Calculated properties

Task: estimate the DFT (r2SCAN) result for the Mg–La complex (Mg_Hf–La_Hf) in ordered Hf0.5Zr0.5O2 (Pc, #7) (polar orthorhombic phase, Hf and Zr in alternate (001) planes, charge -1, atom: Mg with 7 O at 1.99 to 2.40 Å, part of the defect).
Answer: Bader charge of Mg (ground state) 1.70 e

Task: estimate the DFT (r2SCAN) result for Mg diffusion by exchange with a vacancy in rhodium silicide (Pnma, #62) (substitutional on the Si site, paired with a Si vacancy, b < a < c setting).
Answer: Bader charge of Mg (in the lowest state) 1.58 e, magnetic moment of Mg (in the lowest state) 0 μB, relaxation volume (in the lowest state) 0.9 Å³, shortest Mg-Rh distance (in the lowest state) 2.54 Å and shortest Mg-Si distance (in the lowest state) 2.65 Å

Q: What does r2SCAN on r2SCAN+rVV10 geometries give for a Mg atom (bonded to 7 C, and to Ge of the surface) of intact adsorbed MgCp2 on clean (100) surface of germanium with p(2×2) ordering of buckled dimers (0.78 nm⁻² coverage) (remark: partly dissociated, with a bond stretched by over 18%)?
A: The Bader charge of Mg (ground state) is 1.59 e, the Bader charge of Mg (with the core hole, counting its charge) is 1.68 e and the adsorbate's gain of Bader electrons with the core hole (which overstates the charge transfer) is 0.56.

Q: What does DFT (r2SCAN) give for the Y–Mg complex (Y_Zr–Mg_Zr) in monoclinic zirconium dioxide (charge -1, atom: Mg with 7 O at 2.04 to 2.30 Å, part of the defect)?
A: The Bader charge of Mg (ground state) is 1.71 e.

Task: estimate the DFT (r2SCAN) result for the N–B complex (N_O–B_Mg) in magnesium oxide (charge 0, atom: Mg with 5 O at 2.02 to 2.17 Å, 1 N at 2.12 Å and 1 B at 2.35 Å, 2.1 Å from the defect).
Answer: Bader charge of Mg (ground state) 1.65 e and change in the Bader charge of Mg (from the perfect crystal) -0.02 e

Q: What does DFT (r2SCAN) give for an extra Mg atom in amorphous WSi2 (relaxed from the largest voids, mean over sites) (remark: a learned potential made the glass)?
A: The Bader charge of Mg (at the easiest hop's saddle) is 1.60 e, the Bader volume of Mg (at the easiest hop's saddle) is 5.7 Å³, the magnetic moment of Mg (at the easiest hop's saddle) is 0 μB and the distance from Mg to its nearest atom (at the easiest hop's saddle) is 2.46 Å.

Q: What does r2SCAN on r2SCAN+rVV10 geometries give for a Mg atom (bonded to 7 C, and to As of the surface) of intact adsorbed MgCp2 on bare GaAs(110) surface (0.74 nm⁻² coverage) (remark: partly dissociated, with a bond stretched by over 18%)?
A: The Bader charge of Mg (ground state) is 1.62 e, the Bader charge of Mg (with the core hole, counting its charge) is 1.83 e and the adsorbate's gain of Bader electrons with the core hole (which overstates the charge transfer) is 0.42.

Task: estimate the DFT (r2SCAN) result for an additional Mg atom in BPSG containing three B and two P atoms for every 14 Si atoms (charge state 0, averaged over cells) (remark: the glass is a bond-switching model).
Answer: Bader charge of Mg (at the transition state of migration) 1.78 e, net spin moment (at the transition state of migration) 0.0 μB, distance from Mg to its nearest atom (at the transition state of migration) 1.92 Å and strain energy of the glass (at the transition state of migration) 9.13 eV